face-centered cubic Rh (111) on a rhombohedral MnTiO₃ (0001) substrate was studied in r2SCAN+rVV10 with HSE06 band edges (remark: this method failed a lab check: a barrier's change between two metals on one substrate), where its n-type SBH equals 1.52 eV and its p-type SBH equals 1.83 eV.
Mg (101̄0)/1L-WSSe (Se side down) was studied in r2SCAN+rVV10 with HSE06 band edges (remark: this method failed a lab check: a barrier's change between two contacts, against spectra), where its n-type SBH equals 0.609 eV and its p-type SBH equals 1.32 eV.
hexagonal MoP (101̄0) on a cubic Ag₂O (110) substrate was studied in r2SCAN+rVV10 with HSE06 band edges (remark: this method failed a lab check: a barrier's change between two metals on one substrate), where its n-type SBH equals 0.293 eV and its p-type SBH equals 0.737 eV.
Within r2SCAN+rVV10 with HSE06 band edges, the HfO₂ (111) (baddeleyite type)–In (101) interface is found to have an n-type SBH of 1.42 eV.
Cu3Au-type VIr₃ (100) on a tetragonal Ca₂ZnN₂ (001) substrate was studied in r2SCAN+rVV10 with HSE06 band edges (remark: this method failed a lab check: a barrier's change between two metals on one substrate), where its n-type SBH equals 0.323 eV and its p-type SBH equals 1.28 eV.
Within r2SCAN+rVV10 with HSE06 band edges, Fm-3m Au(111) on I41/a CaMoO4(112) (remark: this method failed a lab check: a barrier's change between two metals on one substrate) is found to have an n-type SBH of 1.35 eV and a p-type SBH of 3.47 eV.
P4/nmm CuMnAs(001) on R-3m CdCN2(01-12) was studied in r2SCAN+rVV10 with HSE06 band edges (remark: this method failed a lab check: a barrier's change between two metals on one substrate), where its n-type SBH equals 1.95 eV and its p-type SBH equals 1.65 eV.
Within r2SCAN with HSE06 band edges, the K/CdS (0001) metal-semiconductor junction (remark: this method failed a lab check: a barrier's change between two contacts on one III–V crystal; this method failed a lab check: a barrier's change between two nitrides or other such compounds on Si or Ge) is found to have an n-type SBH of -0.133 eV and a p-type SBH of 2.30 eV.
P63/mmc Zr(0001) on I-42d SiO2(101) was studied in r2SCAN+rVV10 with HSE06 band edges (remark: this method failed a lab check: a barrier's change between two metals on one substrate), where its n-type SBH equals 2.78 eV and its p-type SBH equals 5.05 eV.
P63/mmc Zr(0001) on I41/amd NbBO4(100) was studied in r2SCAN+rVV10 with HSE06 band edges (remark: this method failed a lab check: a barrier's change between two metals on one substrate), where its n-type SBH equals 0.437 eV and its p-type SBH equals 3.87 eV.
tetragonal YSi₂ (001) on a cubic Li₂S (110) substrate, fit 2 was studied in r2SCAN+rVV10 with HSE06 band edges (remark: this method failed a lab check: a barrier's change between two metals on one substrate), where its n-type SBH equals 1.53 eV and its p-type SBH equals 2.79 eV.
Within r2SCAN+rVV10 with HSE06 band edges, Pm-3m Ni3Si(110) on Cmc21 Sr2Nb2O7(010) (remark: this method failed a lab check: a barrier's change between two metals on one substrate) is found to have an n-type SBH of 0.139 eV and a p-type SBH of 3.91 eV.